Simulation summary

amorphous Si3N4 with 4.3 NH2 and 4.3 NH per nm², etch step (*N)3SiF + HF(g) + H2O(g) → (*N)2SiF2 + *NH + H2O(g) (HF breaking the Si-N back bond, with H2O as the proton's relay), at a site where one Si atom starts bonded to F at 1.59, N at 1.73, N at 1.76, N at 1.78 Å, 1.16 nm² cell; HSE06-D3(BJ)//r2SCAN+rVV10 (remark: not checked against measurements; one patch of a glass that a learned potential made; one site of one small amorphous model; the surface is metastable, as it has a lower form); pre-reaction coadsorption energy of both molecules, negative when bound: -1.47 eV; overall reaction energy at the most favorable site found, separated reactants to separated products: -1.93 eV
amorphous Si2N2O (1.7 NH2/nm², 3.4 OH/nm², 3.4 NH/nm²), tetrakis(ethylmethylamido)hafnium adsorbed, 1.18 nm² cell; ωB97M-V//r2SCAN+rVV10 (remark: not checked against measurements; crowded by its periodic images; one patch of a glass that a learned potential made; the slab has a lower form); molecular adsorption energy (negative if bound): -1.41 eV
Si dangling bond (backed by three O) with added SH near the interface of SiO2 on Si(001), 3.1 Å into the amorphous SiO2 from interface 1; HSE06 hybrid DFT (remark: one site in one model; shallow levels aren't counted; a lower structure may be missing); stable charge state throughout the Si band gap: 0.00 e
Pd adatom on Pd(100); GGA-PBEsol (remark: the same calculation in r2SCAN+rVV10 missed its lab check on barriers); adatom migration barrier for hopping in the most favourable direction: 0.832 eV; E_a (exchange mechanism, adatom with surface atom): 0.934 eV